Calculated properties

| formula | space group | functional | elastic constant C13 [GPa] | elastic constant C33 [GPa] | elastic constant C44 [GPa] | Poisson's ratio (Voigt–Reuss–Hill average) | longitudinal sound velocity vl (polycrystalline) [km/s] | transverse sound velocity vt of the polycrystalline aggregate [km/s] |
|---|---|---|---|---|---|---|---|---|
| YNiAgZn | R3m | PBEsol | 65.27 | 98.50 | 34.34 | 0.340 | 4.208 | 2.072 |